First-principles data

Calculations on Hg3BiI3 (mercury bismuth iodide) (Pm, monoclinic) with HSE12 (remark: doubtful: the gap is so narrow that the bands may be inverted) yield an electron band mass of 0.04 m₀.